Simulation summary

GeS, two-dimensional structure
functional: GGA-PBE
ionization potential (IP): 4.51 eV

GaS, two-dimensional structure
functional: GGA-PBE
ionization potential (IP): 6.22 eV

MgP2SnS6, two-dimensional structure
functional: HSE06@PBE
ionization potential (IP): 6.12 eV

HfSTe, two-dimensional structure
functional: GGA-PBE
remark: doubtful
ionization potential (IP): 5.37 eV

InTe, two-dimensional structure
functional: PBE0@PBE
ionization potential (IP): 5.62 eV

InGaTe2, two-dimensional structure
functional: DFT-LDA
remark: doubtful
ionization potential (IP): 5.50 eV

Sc2Se2Te, sheet
functional: GGA-PBEsol
remark: doubtful
ionization potential (IP): 5.37 eV

Bi2Te2Se, two-dimensional structure
functional: PBE0@PBE
ionization potential (IP): 5.98 eV

WTe2, sheet
functional: optB86b-vdW
ionization potential (IP): 4.86 eV

AgF, two-dimensional structure
functional: r²SCAN
ionization potential (IP): 5.69 eV

CdCl2, two-dimensional structure
functional: GGA-PBE
ionization potential (IP): 8.04 eV

PtSe2, two-dimensional structure
functional: GGA-PBE
ionization potential (IP): 5.68 eV

ScTeCl, sheet, -2% uniaxial strain along a shortest lattice vector
functional: r2SCAN+rVV10
ionization potential (IP): 7.28 eV

WSSe, two-dimensional structure, under an in-plane biaxial strain of +1.6%
functional: GGA-PBEsol
remark: doubtful
ionization potential (IP): 5.24 eV

In5GaSe6, two-dimensional structure, under an in-plane biaxial strain of +2%
functional: GGA-PBEsol
ionization potential (IP): 5.84 eV

GeSb2SeTe3, sheet
functional: DFT-LDA
remark: doubtful
ionization potential (IP): 4.74 eV

SnSb2Te4, two-dimensional structure, under an in-plane biaxial strain of +1.5%
functional: GGA-PBEsol
ionization potential (IP): 5.01 eV

WMoS4, two-dimensional structure
functional: HSE
ionization potential (IP): 6.30 eV

WMoSe4, two-dimensional structure, uniaxial strain of +0.75% in the sheet plane, transverse to the shortest primitive vector
functional: WC
ionization potential (IP): 5.28 eV

BiCl3, two-dimensional structure, under an in-plane biaxial strain of +1.2%
functional: GGA-PBE
ionization potential (IP): 7.39 eV

LuCl3, two-dimensional structure
functional: HSE
ionization potential (IP): 9.36 eV

Mg4I5Br3, two-dimensional structure
functional: GGA-PBEsol
ionization potential (IP): 6.43 eV

Si2AsP, two-dimensional structure, under an in-plane biaxial strain of +2%
functional: GGA-PBE
remark: doubtful
ionization potential (IP): 5.70 eV

ZrSnS2Se2, two-dimensional structure
functional: HSE
remark: doubtful
ionization potential (IP): 6.42 eV